Computed values

At the TASK level, the Ti_W defect (14-fold site) in A15 wolfram (6.25% Ti doping) shows a mean density of states in a window of roughly ±0.4 eV centred on EF of 0.467 states/eV per atom. At the r2SCAN level, the Va_Cu[0] defect in MgTiCu4 in F-43m (simulation box of 24 atoms) shows a mean outward relaxation of the nearest neighbours around the defect of -0.071 Å and a maximum host-atom displacement of 0.088 Å. At the r²SCAN+SOC level, the Zn_Cu defect in Zr2CuTe4 in I41/amd (on 1 of 4 sublattice sites) shows a mean density of states in a window of roughly ±0.4 eV centred on EF of 0.477 states/eV per atom. According to LDA, YAlCO in P63mc has a hole effective mass (harmonic mean over directions) of 0.638 m_e. According to r2SCAN, the (001) surface of Hf2Mo2C3 in C2/m (15.6 Å film) has a calculated energy band gap of 0.0 eV. At the r²SCAN+SOC level, the Sn_Ca[0] defect (next to 12 Au and 4 Sn) in Ca3Au8Sn3 in P-1 (28-atom supercell, referenced to the pure elements) (remark: doubtful: it includes the strain energy of another functional's geometry) shows a defect formation energy of 2.8 eV. At the r2SCAN level, Hf4FeZn in P4/mmm (remark: doubtful: a missing or small moment may come from starting with too little spin, or none) shows a mean density of states in a window of roughly ±0.4 eV centred on EF of 0.679 states/eV per atom, a shear modulus (VRH average) of 65.59 GPa, a Young's modulus (Voigt–Reuss–Hill average) of 168.4 GPa, an elastic constant C11 of 239.2 GPa, an elastic constant C12 of 61.43 GPa and an elastic constant C13 of 98.69 GPa. According to r2SCAN, the (010) surface of KHO in P21/c (3.9 Å film) has a slab thickness between the outermost nuclei of 5.543 Å and a shortest interatomic contact of 0.961 Å. According to r²SCAN+SOC, the (110) surface of La4YCu5 in P4/mmm (7.5 Å film) (remark: doubtful: the cells may differ in a second way, such as a distortion that only some of them made, so their differences needn't come from the stated change) has a WF of 2.9 eV. At the r2SCAN level, the Ru_i[0] defect in Sc3RuGa2Al3 in P31m (simulation box of 27 atoms) shows a maximum host-atom displacement of 0.314 Å. At the LDA level, Mg3CdHgSeTe4 in Cm (remark: doubtful: it includes the strain energy of another functional's geometry) shows an alloy formation enthalpy from the Imm2 parent compounds Cd4HgSeTe4 and Mg4HgSeTe4 of -3.631 meV atom⁻¹. According to HSE06, the (110) surface of NaGaO2 in I-42d (7.3 Å film) has a mean nearest-neighbor separation of 1.904 Å, a slab thickness between the outermost nuclei of 5.981 Å and a shortest interatomic contact of 1.725 Å. According to HSE06, MgBi2O6(001) in P42/mnm (19.6 Å thick film) has a mean nearest-neighbor separation of 2.053 Å, a slab thickness between the outermost nuclei of 18.25 Å and a shortest interatomic contact of 1.946 Å. According to HSE06, SrCuInSe3(010) in P21/m (6.1 Å thick film) has an IP of 5.0 eV. At the HSE06 level, a (101) film of V8Sn (about 12 Å thick ({310} on the underlying cubic axes), with Si for the outermost Sn) shows a calculated energy band gap of 0.0 eV. According to PET-MAD-S 1.6 (machine-learned potential), AlBAs2 in R3m has an average volume per atom of 18 Å³/atom. According to r2SCAN, a neutral Cl vacancy in a sheet of AlOCl (24-atom cell) (remark: doubtful) has a CBM depth below vacuum of 4.2 eV. According to HSE06, Cu2ZnBr4 in I-42m has a lattice parameter a of 5.786 Å, a lattice constant c of 11.19 Å, a volumetric mass density of 4.541 g cm⁻³, a mean nearest-neighbor separation of 2.451 Å and a shortest interatomic contact of 2.437 Å. According to PBEsol, Cs2AgRhF6(110) in Fm-3m (12.4 Å thick film) has a specific surface energy of 0.4 J/m2. According to r2SCAN, the Bi_In defect (next to 2 Sb and 4 Se) in In2SbSe in P4/mmm (on 1 of 16 sublattice sites) has a lattice parameter a of 4.243 Å, a lattice constant c of 5.966 Å, a mean dopant-site bond length (CN = 6) of 3.012 Å and a relative variation of the volume per atom of 1.250 %. According to PBEsol, the Cd_Tl defect (9-fold site) in GdTl9Te6 in I4/m (on 1 of 18 sublattice sites) (remark: doubtful) has a total spin moment ms of the cell of 14 μB and a largest local spin magnetic moment μ_spin of 6.922 μB. According to HSE06, Zn substituting for Se (site 2 of 3) in ZrSe3 in P21/m (1 in 24) has a calculated highest occupied to lowest unoccupied eigenvalue gap of 0.000 eV. According to PBEsol, the (11-20) surface of Au2SbTe in R-3m (8.1 Å film) (remark: doubtful) has a mean density of states in a window of roughly ±0.2 eV centred on EF of 0.539 states/eV per atom. At the PET-OMAD-S (machine-learned potential) level, Ti2Pt6CuAg3 in Cm shows a shear modulus (VRH average) of 73.00 GPa, a Young's modulus (Voigt–Reuss–Hill average) of 194.4 GPa, an ω_max(Γ) of the simulation cell of 238.3 1/cm, an alloy formation enthalpy from the Cmmm parent compounds TiPt3Ag2 and TiPt3Cu2 of 12.63 meV atom⁻¹, a Poisson's ratio from the Hill-averaged bulk and shear moduli of 0.332 and an aggregate compressional wave velocity VP of 4.356 km s⁻¹. According to PBEsol, PdAu2Sn4(110) in C2/m (11.7 Å thick film) (remark: doubtful: this method may have relaxed the cell to another structure than the given one) has a specific surface energy of 0.9 J/m2. At the PBEsol level, Cd2ZnSe3 in Imm2 shows a formation enthalpy of -0.6 eV per atom. According to r2SCAN, the Pd_Pt[0] defect in Ba8Pt2Pd3 in C2/m (simulation box of 26 atoms) has a mean density of states in a window of roughly ±0.4 eV centred on EF of 0.522 states/eV per atom. According to PET-OMat-S (machine-learned potential), Al2B5N7 in R3m has a shear modulus (VRH average) of 215.9 GPa, a Young's modulus (Voigt–Reuss–Hill average) of 516.7 GPa, an elastic constant C11 of 580.7 GPa, an elastic constant C12 of 146.7 GPa, an elastic constant C13 of 76.93 GPa and an elastic constant C33 of 802.3 GPa. According to r2SCAN, the (001) facet of BaSnO3 (barium metastannate) in C2/c (11.0 Å thick film) has a specific surface energy of 0.8 J/m2. According to HSE06, CaAuIn2(110) in Cmcm (8.4 Å thick film) (remark: doubtful: it includes the strain energy of another functional's geometry) has a specific surface energy of 0.9 J/m2. At the HSE06 level, LaRh2CoB in P4/mmm shows a mean density of states in a window of roughly ±0.4 eV centred on EF of 0.238 states/eV per atom, a spin polarization around the Fermi energy of -33.14 % and a largest local spin magnetic moment μ_spin of 1.632 μB. At the PBEsol level, In2TeMoO8(010) in Cmmm (6.9 Å thick film) shows a specific surface energy of 0.3 J/m2.